Calculated properties

| Compound | Space group | Method | Result |
|---|---|---|---|
| Al6AsNP4 | No. 156 | LC-ωPBE | calculated direct gap E_g,dir 5.720 eV |
| La4LuO12Sc3 | No. 2 | PBEsol | atomic volume 13.4 Å³/atom |
| Al3GaP2Sb2 | C2 | AK13 | m_h* (harmonic average over directions) 0.370 mₑ |
| F2Sr2Te | No. 139 | PET-MAD-S 1.6 (machine-learned potential) | G_VRH 32.17 GPa; Young's modulus (Voigt–Reuss–Hill average) 79.89 GPa; elastic stiffness constant C11 119.4 GPa; elastic stiffness constant C12 8.62 GPa; elastic stiffness constant C13 29.32 GPa; elastic stiffness constant C33 90.71 GPa |